First-principles data

| Crystal | Symmetry | Case | Functional | Remark | Result |
|---|---|---|---|---|---|
| K2MgSnS4 | I-42m, #121 | keeping the K2MgGeS4 lattice | DFT (r2SCAN) | - | mean nearest-neighbour (NN) spacing 2.611 Å; average Sn-site bond length (4 nearest neighbors) 2.404 Å |
| LaEuPo2 | P4/mmm, #123 | shear strain of +1.5% between the [001] and [100] directions | DFT (PBEsol) | - | mean nearest-neighbour (NN) spacing 3.269 Å; distance from europium to the closest atom in its first coordination shell 3.269 Å; longest Eu–neighbour distance in the first coordination sphere 3.271 Å |
| MgLu2IrO6 | R-3, #148 | keeping the MgLu2CoO6 lattice | DFT (r2SCAN) | - | mean nearest-neighbour (NN) spacing 1.987 Å; average Ir-site bond length (6 nearest neighbors) 1.962 Å |
| SrSe2 | C2/c | on the lattice of SrS2 | hybrid DFT (HSE06) | - | mean nearest-neighbour (NN) spacing 2.600 Å; d_avg (Se site to first-shell neighbours) 2.403 Å |
| CdSnSeTe | R3m, #160 | keeping the CdZnSeTe lattice | DFT (PBEsol) | doubtful: a control may not isolate what it is meant to, or may not be quite as described | mean nearest-neighbour (NN) spacing 2.827 Å; average Sn-site bond length (4 nearest neighbors) 3.000 Å |
| AgInCl4 | I-4, #82 | keeping the NaInCl4 lattice | DFT (r2SCAN) | - | mean nearest-neighbour (NN) spacing 2.428 Å; average Ag-site bond length (4 nearest neighbors) 2.641 Å |
| Mg2PtCu | Cmmm, #65 | keeping the Mg2PtPd lattice | DFT (r2SCAN) | - | mean nearest-neighbour (NN) spacing 2.732 Å; average Cu-site bond length (12 nearest neighbors) 2.825 Å |
| Cs4KCuO2Te | P4/mmm, #123 | keeping the Cs4KCuO2Se lattice | DFT (r2SCAN) | - | mean nearest-neighbour (NN) spacing 2.632 Å; average Te-site bond length (12 nearest neighbors) 3.945 Å |
| Ag2HgSiSe4 | I-42m, #121 | shear strain of +6.75% between the [110] and [001] directions | DFT (r2SCAN) | - | mean nearest-neighbour (NN) spacing 2.425 Å; distance from selenium to the closest atom in its first coordination shell 2.284 Å; longest Se–neighbour distance in the first coordination sphere 2.742 Å |
| Pt2Al | Cmc21, #36 | keeping the Ni2Al lattice | DFT (r2SCAN) | - | mean nearest-neighbour (NN) spacing 2.376 Å; d_avg (Pt site to first-shell neighbours) 2.527 Å |
| TaV2N3 | P4/mmm | on the lattice of TaNb2N3 | DFT (PBEsol) | - | mean nearest-neighbour (NN) spacing 2.095 Å; average V-site bond length (4 nearest neighbors) 2.116 Å |
| Li5NBr2 | Immm, #71 | shear strain of +1.12% between the [010] and [100] directions | hybrid DFT (HSE06) | - | mean nearest-neighbour (NN) spacing 2.095 Å; distance from bromine to the closest atom in its first coordination shell 2.651 Å; longest Br–neighbour distance in the first coordination sphere 2.755 Å |
| GaAl5P5As | Cm | +2% biaxial strain in the (001) plane, other dimensions held | DFT (r2SCAN) | - | mean nearest-neighbour (NN) spacing 2.399 Å; distance from arsenic to the closest atom in its first coordination shell 2.455 Å; longest As–neighbour distance in the first coordination sphere 2.470 Å |
| ordered Hf0.5Zr0.5O2 | I-4m2, #119 | (001) biaxial strain, ε∥ = +1.5%, ε⊥ = 0 | DFT (r2SCAN) | - | mean nearest-neighbour (NN) spacing 2.091 Å; distance from oxygen to the closest atom in its first coordination shell 2.085 Å; longest O–neighbour distance in the first coordination sphere 2.165 Å |
| Zr2TaIr | P42/mmc, #131 | keeping the Ti2TaIr lattice | DFT (r2SCAN) | - | mean nearest-neighbour (NN) spacing 2.581 Å; average Zr-site bond length (14 nearest neighbors) 2.936 Å |
| ordered In0.25Al0.75P | Amm2, #38 | keeping the InAl3As4 lattice | DFT (r2SCAN) | - | mean nearest-neighbour (NN) spacing 2.472 Å; average P-site bond length (4 nearest neighbors) 2.505 Å |
| BaNiBiO6 | P312, #149 | keeping the BaPtBiO6 lattice | DFT (r2SCAN) | - | mean nearest-neighbour (NN) spacing 2.013 Å; average Ni-site bond length (6 nearest neighbors) 1.888 Å |
| CaInGe | P3m1, #156 | keeping the BaInGe lattice | DFT (r2SCAN) | - | mean nearest-neighbour (NN) spacing 2.941 Å; average Ca-site bond length (12 nearest neighbors) 3.742 Å |
| Ge2Sn2S3Se | R3m, #160 | shear strain of +1.12% between the [1-100] and [0001] directions | DFT (PBEsol) | - | mean nearest-neighbour (NN) spacing 2.675 Å; distance from tin to the closest atom in its first coordination shell 2.732 Å; longest Sn–neighbour distance in the first coordination sphere 3.095 Å |
| ceria (CeO2) | - | shear strain of +4.5% between the [001] and [110] directions | DFT (r2SCAN) | - | mean nearest-neighbour (NN) spacing 2.310 Å; distance from cerium to the closest atom in its first coordination shell 2.310 Å; longest Ce–neighbour distance in the first coordination sphere 2.401 Å |
| AlN | F-43m | +4.5% uniaxial strain along [001], other dimensions held | DFT (r2SCAN) | - | mean nearest-neighbour (NN) spacing 1.920 Å; distance from aluminum to the closest atom in its first coordination shell 1.920 Å; longest Al–neighbour distance in the first coordination sphere 1.920 Å |
| V2Cr3 | I4/mmm, #139 | (110) biaxial strain, ε∥ = +1%, ε⊥ = 0 | DFT (r2SCAN) | - | mean nearest-neighbour (NN) spacing 2.478 Å; distance from chromium to the closest atom in its first coordination shell 2.445 Å; longest Cr–neighbour distance in the first coordination sphere 2.557 Å |
| alpha-WO3 | P4/ncc, #130 | uniaxial [110] strain of +3%, laterally clamped | DFT (r2SCAN) | - | mean nearest-neighbour (NN) spacing 1.822 Å; distance from oxygen to the closest atom in its first coordination shell 1.740 Å; longest O–neighbour distance in the first coordination sphere 1.930 Å |
| LaTiN2 | P4/mmm, #123 | keeping the LaMoN2 lattice | DFT (r2SCAN) | - | mean nearest-neighbour (NN) spacing 2.186 Å; average Ti-site bond length (4 nearest neighbors) 2.021 Å |
| Sc3CoIn2 | P4/mmm, #123 | (110) biaxial strain, ε∥ = +2.4%, ε⊥ = 0 | DFT (PBEsol) | - | mean nearest-neighbour (NN) spacing 2.905 Å; distance from cobalt to the closest atom in its first coordination shell 2.714 Å; longest Co–neighbour distance in the first coordination sphere 2.760 Å |
| hexagonal Y2O3 | P-3m1, #164 | (0001) biaxial strain, ε∥ = +2.4%, ε⊥ = 0 | DFT (r2SCAN) | - | mean nearest-neighbour (NN) spacing 2.315 Å; distance from yttrium to the closest atom in its first coordination shell 2.240 Å; longest Y–neighbour distance in the first coordination sphere 2.614 Å |
| RhCuAl3 | I4mm | on the lattice of AgCuAl3 | DFT (PBEsol) | - | mean nearest-neighbour (NN) spacing 2.640 Å; average Rh-site bond length (12 nearest neighbors) 2.670 Å |
| In4Au4BiSb3 | P-43m, #215 | keeping the In4Ni4BiSb3 lattice | DFT (r2SCAN) | - | mean nearest-neighbour (NN) spacing 2.696 Å; average Au-site bond length (8 nearest neighbors) 2.712 Å |
| ScZrNi2 | Fm-3m | on the lattice of ScZrRu2 | DFT (r2SCAN) | - | mean nearest-neighbour (NN) spacing 2.794 Å; average Ni-site bond length (8 nearest neighbors) 2.794 Å |
| BaNiO3 | P63mc, #186 | uniaxial [1-100] strain of +2.4%, laterally clamped | DFT (PBEsol) | doubtful: the cells may differ in a second way, such as a distortion that only some of them made, so their differences needn't come from the stated change | mean nearest-neighbour (NN) spacing 2.058 Å; distance from oxygen to the closest atom in its first coordination shell 1.872 Å; longest O–neighbour distance in the first coordination sphere 1.872 Å |
| TaIrZn | Imm2, #44 | keeping the TaIrAu lattice | DFT (r2SCAN) | - | mean nearest-neighbour (NN) spacing 2.783 Å; average Zn-site bond length (12 nearest neighbors) 2.845 Å |
| ordered Hf0.5Ti0.5Se3 | Pm, #6 | keeping the HfTiS6 lattice | r²SCAN+D3(BJ) | - | mean nearest-neighbour (NN) spacing 2.518 Å; d_avg (Se site to first-shell neighbours) 2.592 Å |